First-principles data

r2SCAN+U gives BaF$_7$GaMn (C2/c) a strength of the strongest infrared line of 192 km/mol per formula unit, a strength per volume of all the infrared lines of 17.59 km/mol per Å³, a share of the strongest infrared line in the strength of all of 8 % and a highest vibration at Γ, without the longitudinal shift of 549 cm⁻¹.
DFT-r2SCAN gives S$_3$Sb$_4$ (Pnma) a strength of the strongest infrared line of 170 km/mol per formula unit, a strength per volume of all the infrared lines of 3.27 km/mol per Å³, a share of the strongest infrared line in the strength of all of 22 % and a highest vibration at Γ, without the longitudinal shift of 346 cm⁻¹.
DFT-r2SCAN gives Ba6ZrO8 (Fm-3m) a strength of the strongest infrared line of 4600 km/mol per formula unit, a strength per volume of all the infrared lines of 37.55 km/mol per Å³, a share of the strongest infrared line in the strength of all of 39 % and a highest vibration at Γ, without the longitudinal shift of 544 cm⁻¹.
DFT-r2SCAN predicts that Ag$_4$Br$_5$Cu (R3m) has a strength of the strongest infrared line of 196 km/mol per formula unit, a strength per volume of all the infrared lines of 1.83 km/mol per Å³, a share of the strongest infrared line in the strength of all of 38 % and a highest vibration at Γ, without the longitudinal shift of 167 cm⁻¹.